Rb2U3O8(TeO3)2 [P-1]
functional: r²SCAN
C45: 4.3 GPa
C46: 4.0 GPa
C56: 8.9 GPa